Computed values

| Formula | Space group | System | Functional | Remark | Result |
|---|---|---|---|---|---|
| initially bare Si(100), with buckled dimers (p(2×2)), then modified (added HBr: 1.7 per nm²) | - | recoil ejection of H from the surface, kick along the outward normal to the H atom, which has 1 H-Si bond to the surface and lies 0.64 Å below the highest atom, 1.18 nm² cell at 0 K | DFT (r2SCAN) | - | d(H–Si) for the bond to the surface before the kick 1.49 angstrom; Bader effective charge of the struck hydrogen atom before momentum transfer -0.60 e |
| S_O near the a-HfO2/monolayer MoS2 interface | - | at a depth of 6.0 Å in amorphous HfO2 from interface 1, 3-fold coordinated by Hf | HISS | one site in one model; the same calculation in HSE06 missed its lab check | U_eff = E(q+1) + E(q−1) − 2E(q) at q = +1 -1.24 eV |
| clean AlN(000-1) with a 2×2 Al-adatom reconstruction | - | reaction B(C2H5)3(g) → B(C2H5)2* + C2H5* (dissociative adsorption; B(C2H5)2 goes to the N rest atom and C2H5 to the Al adatom) at an adatom and the nearest rest atom (bare Al and bare N), 1.00 nm² slab cell | r2SCAN+rVV10 | not checked against measurements | ΔE_ads before reaction (negative if bound) -1.66 eV; reaction energy relative to the separated reactants -3.13 eV |
| zinc-blende ZnS | - | Cl–H complex (Cl_S–H_i), charge 0, C2v symmetry, atom: the defect's Cl, with 4 Zn and 1 H as neighbours | DFT (r2SCAN) | - | largest wavenumber from the one-atom partial Hessian (rest of the lattice frozen) 240 1/cm; ν̃_E (intermediate-stiffness axis, all other atoms fixed) 214 1/cm; single-atom vibrational frequency in the softest direction with all other atoms frozen 110 1/cm |
| SiGe (space group F-43m) doped with Cd to 1.5×10²¹ cm⁻³ (6.25% substitution of Si) | - | ordered alloy, periodically repeated neutral dopants, lattice constants fixed at the undoped r2SCAN values, no SOC | TASK on r2SCAN geometries | not checked against measurements | calculated band gap Eg of the undoped host 1.105 eV |
| β-Si3N4(0001) with 6.0 NH2 and 6.0 NH per nm² | - | surface N atom (bonded to 2 Si, and to Hf of the adsorbate; 1.4 Å below the adsorbate-free surface's top heavy atom) beside the adsorbed product of the step Hf-N-H* + TiCl4 → Hf-N-TiCl3* + HCl (earlier: HfCl4 binds at N-H and loses Cl as HCl, then NH3 replaces the grafted group's Cl with NH2, releasing HCl (three times)), coverage 0.67 per nm² | r2SCAN on r2SCAN+rVV10 geometries | the product may have lower forms | N Bader charge (ground state) -2.16 e; Bader atomic charge q(N) in the core-hole final state, hole charge counted -1.64 e |
| HfO2(-111) (monoclinic, chlorinated surface, 9.2 Cl/nm²) | - | reaction Hf(SCH3)2* + Cl* + CH3SH(g) → Hf(SCH3)3* + HCl(g) at a top Hf atom (originally bonded to 4 O and 3 Cl), lateral cell area of 1.31 nm² | ωB97M-V//r2SCAN+rVV10 | not checked against measurements; includes the strain of a crowded layer; may include a rearrangement of the surface | energy of reaction for ligand uptake 0.34 eV |
| amorphous In-Zn oxide (In:Zn = 1:2) | - | In atom (bonded to 5 O; 3.53 Å from the defect) at an O vacancy (charge 0; the missing O was bonded to 2 In and 2 Zn; nearest metals In at 1.5 Å, Zn at 1.9 Å, Zn at 2.4 Å, In at 2.5 Å and Zn at 2.9 Å) | DFT (r2SCAN) | such values missed their lab check, which had only other elements; a learned potential made the glass; includes a lasting rearrangement of the glass | QCC C_Q for In-115 139 MHz; electric field gradient asymmetry parameter 0.78 |
| HfO2/SiO2 bilayer on (001)-oriented Si0.5Ge0.5 epitaxially strained to the Si lattice | - | interstitial H (charge +1; 8.1 Å into the Si0.5Ge0.5 from the Si0.5Ge0.5/SiO2 interface at the channel's lower face; nearest its centre are H at 0.0 Å, Si at 1.6 Å and Ge at 1.7 Å) in a stack | PBEsol on HSE06 geometries | atoms' shifts narrowly missed their lab check; one small model of the interface; the alloy is an ordered stand-in; includes a wider rearrangement of the stack; atoms move off their sites | defect-induced Si 2p core-level binding-energy shift without final-state effects, for an individual atom 3.3 Å from the defect centre 0.35 eV; mean initial-state Ge 2p core-electron binding energy shift (ΔCEBE) induced by the defect on 2 atoms lying 3.9 Å from its centre 0.22 eV; defect-induced Si 2p core-level binding-energy shift without final-state effects, for an individual atom 3.9 Å from the defect centre 0.22 eV; mean initial-state Ge 2p core-electron binding energy shift (ΔCEBE) induced by the defect on 2 atoms lying 4.0 Å from its centre 0.23 eV; defect-induced Si 2p core-level binding-energy shift without final-state effects, for an individual atom 4.0 Å from the defect centre 0.18 eV; defect-induced Ge 2p core-level binding-energy shift without final-state effects, for an individual atom 4.1 Å from the defect centre 0.22 eV |
| amorphous In-Zn oxide (In:Zn = 5:1) | - | O atom (neighbours Zn at 2.06 Å (which has 5 O), In at 2.07 Å (5 O), In at 2.13 Å (5 O), In at 2.52 Å (4 O); 3.06 Å from the defect) at an O vacancy holding one H (charge -1; as H on metal; the missing O was bonded to 4 In; nearest metals In at 1.9 Å, In at 2.0 Å, In at 2.3 Å, In at 2.9 Å and Zn at 3.7 Å) | DFT (r2SCAN) | such values missed their lab check; a learned potential made the glass; it may ionize in a larger cell; metals trap two of the electrons, and in HSE06 such forms are almost never as stable as charge +1 | ¹⁷O quadrupole coupling C_Q (eQV_zz/h) -3.61 MHz; electric field gradient asymmetry parameter 0.64 |
| amorphous indium gallium zinc oxide with an atomic ratio of In:Ga:Zn = 1:3:2 | - | O atom (bonded to 1 Ga and 3 Zn; 3.45 Å from the defect) at an O vacancy (charge +2; the missing O was bonded to 2 Ga and 1 Zn; nearest metals Ga at 2.0 Å, Zn at 2.2 Å, Ga at 2.2 Å, Ga at 2.9 Å and Ga at 2.9 Å) | HSE06 on r2SCAN geometries | such values missed their lab check; a learned potential made the glass | ¹⁷O quadrupole coupling C_Q (eQV_zz/h) 4.67 MHz |
| GaAs | F-43m | fully relaxed (111)[1-10] shear deformation | DFT (r2SCAN) | - | shortest Ga–As bond length at peak stress among bonds present in the unstrained crystal 2.42 angstrom; d_max(Ga–As) at peak stress over pairs that are neighbors at zero strain 2.55 angstrom |
| amorphous In-Ga-O with In:Ga = 1:5 | - | O atom (bonded to 3 Ga at 1.87 to 2.27 Å), quenched sample no. 7, free of defects | HSE06 on r2SCAN geometries | such values missed their lab check; a learned potential made the glass | ¹⁷O quadrupole coupling C_Q (eQV_zz/h) 5.96 MHz |
| reaction Ru(C2H5)Cp(CO)* → Ru(C2H5)(CO)* + (Cp)* on Ru(10-11) | - | - | harmonic transition-state theory on rev-vdW-DF2 | this method missed its lab check on barriers; only an estimate, as no saddle converged | log10 of the reverse rate constant in s⁻¹ at 300 °C, per site at unit coverages 8.1 |
| amorphous InGaZnO4 of low density (4.75 g/cm³) | - | Ga atom (bonded to 4 O; to 5 O without the defect; 2.40 Å from the defect) at an O vacancy (charge +2; the missing O was bonded to 3 In and 1 Ga; nearest metals In at 2.0 Å, In at 2.2 Å, Ga at 2.4 Å, In at 2.8 Å and Zn at 3.6 Å) | HSE06 on r2SCAN geometries | such values missed their lab check; a learned potential made the glass; includes a lasting rearrangement of the glass | NQCC C_Q for Ga-71 9.9 MHz |
| nitrogen interstitial in the subsurface region of NbSi2(10-12) (Si-terminated) | - | weakest-bound of 5 N_ads per cell (4.9 nm⁻²) taken to its lowest-energy N_sub site ≤ 2.15 Å deep, the rest remaining N_ads | BEEF-vdW on rescaled rev-vdW-DF2 geometries | the same calculation in rev-vdW-DF2 missed its lab check on pure metals | ΔE relative to on-surface N 0.58 eV |